Computed values

Formula & Case & Functional & Remark & Average QTAIM atomic charge of Sr [e] & Average QTAIM atomic charge of Hf [e] & Average QTAIM atomic charge of Mo [e] & Average QTAIM atomic charge of O [e] \\
\hline
Sr+Mo co-substituted HfO2 with the tetragonal P42/nmc structure (cation-site fractions: 3.12% Sr, 3.12% Mo) & cell and ions relaxed to zero stress, single Hf30SrMoO64 SQS cell & r²SCAN+rVV10 & the tetragonal cell is distorted, and is tetragonal only on average & 1.59 & 2.74 & 2.81 & -1.35 \\